First-principles data

With r2SCAN, we obtain for the (010) surface of Ru2InGa4Al (Pnnm) a surface energy of 1.40 J/m2. With r2SCAN, we obtain for the (001) surface of Pt4ZnSi3 (Pm) a surface energy of 1.52 J/m2. With r2SCAN, we obtain for a (10-11)-oriented surface of Cu4AlSi (No. 156) a surface energy of 1.11 J/m2. Calculations on a (12-32)-oriented surface of BaSO3 (No. 160) with r2SCAN yield a surface energy of 0.36 J/m2. With r2SCAN, we obtain for a (20-21)-oriented surface of GaSiCN (No. 156) (remark: may be polar) a surface energy of 2.98 J/m2. Calculations on a (010)-oriented surface of PtGeS (No. 29) with r2SCAN+D4 yield a surface energy of 0.95 J/m2. Calculations on a (100)-oriented surface of beta-Sn with r2SCAN yield a surface energy of 0.50 J/m2. Measurements on Sn (I41/amd) find a mean surface energy of 0.685 J/m² (at the melting point). Calculations on the (101) surface of Hf4O5N2 (I4cm) with r2SCAN yield a surface energy of 1.38 J/m2. Calculations on a (11-21)-oriented surface of ScAlTeO6 (No. 150) with r2SCAN (remark: may be polar) yield a surface energy of 1.42 J/m2. Calculations on a (01-15)-oriented surface of GeBr2 (No. 166) with r2SCAN+D4 (remark: perhaps lowered by a distortion) yield a surface energy of 0.11 J/m2. Calculations on a (101)-oriented surface of K2PrSbS4 (No. 5) with r2SCAN yield a surface energy of 0.28 J/m2. Calculations on a (013)-oriented surface of HfCuSi (No. 62) with PBEsol yield a surface energy of 2.18 J/m2. Calculations on a (103)-oriented surface of Cd2SeS (No. 122) with r2SCAN yield a surface energy of 0.58 J/m2. With r2SCAN, we obtain for a (21-31)-oriented surface of Hf3Cu4Si2 (No. 189) a surface energy of 2.21 J/m2. Calculations on a (101)-oriented surface of Gd2Fe3Ni7 (No. 10) with r2SCAN yield a surface energy of 1.96 J/m2. Calculations on a (100)-oriented surface of HgCd3Se4 (No. 215) with r2SCAN+rVV10 yield a surface energy of 0.42 J/m2. Calculations on a (311)-oriented surface of MgCu2-type HfMo2 with r2SCAN yield a surface energy of 2.84 J/m2. Calculations on a (0001)-oriented surface of MoSe2 (No. 157) with r2SCAN+rVV10 (remark: perhaps lowered by a distortion) yield a surface energy of 0.23 J/m2. Calculations on a (001)-oriented surface of Si3B4O12 (No. 1) with r2SCAN+rVV10 (remark: may be polar) yield a surface energy of 2.84 J/m2. Calculations on a (101)-oriented surface of SiB2C4SOClF27 (No. 1) with r2SCAN+D4 yield a surface energy of 0.05 J/m2. Calculations on a (31-1)-oriented surface of TiWO4 (No. 12) with r2SCAN+rVV10 yield a surface energy of 1.65 J/m2. Calculations on a (010)-oriented surface of Tl3VSe4 (No. 62) with r2SCAN yield a surface energy of 0.11 J/m2. Calculations on a (210)-oriented surface of IrO2 (No. 205) with r2SCAN yield a surface energy of 2.21 J/m2. With r2SCAN+rVV10, we obtain for a (010)-oriented surface of Rb2SnCl2F2 (No. 62) a surface energy of 0.16 J/m2.